First-principles data

Calculations on Co3CuNi2 in P4/mmm, #123 with PBEsol yield an elastic constant C13 of 169.4 GPa, an elastic constant C33 of 308.2 GPa, an elastic constant C44 of 148.8 GPa, a largest spin moment on one atom of 1.697 μB, a Poisson's ratio (Hill average) of 0.296 and a longitudinal speed of sound in a polycrystal of 6.217 km/s.
With r2SCAN, we obtain for CaAg2Se2 in P-3m1 an elastic constant C13 of 39.67 GPa, an elastic constant C33 of 88.21 GPa, an elastic constant C44 of 26.18 GPa, a Poisson's ratio (Hill average) of 0.314, a longitudinal speed of sound in a polycrystal of 3.890 km/s and a transverse speed of sound in a polycrystal of 2.026 km/s.
Calculations on NbRuTaV in P4mm, #99 with HSE06 yield an elastic constant C13 of 155.0 GPa, an elastic constant C33 of 363.9 GPa, an elastic constant C44 of 80.90 GPa, a Poisson's ratio (Hill average) of 0.331, a longitudinal speed of sound in a polycrystal of 5.567 km/s and a transverse speed of sound in a polycrystal of 2.798 km/s.
With LDA, we obtain for CsGaHP in P3m1, #156 an elastic constant C13 of 24.82 GPa, an elastic constant C33 of 54.21 GPa, an elastic constant C44 of 30.58 GPa, a Poisson's ratio (Hill average) of 0.243, a longitudinal speed of sound in a polycrystal of 4.185 km/s and a transverse speed of sound in a polycrystal of 2.438 km/s.